We ran PET-OMat-S (machine-learned potential) on Co4GaU [No. 216] (remark: without LO-TO splitting) and found that its highest optical phonon frequency at Γ is 345 cm⁻¹.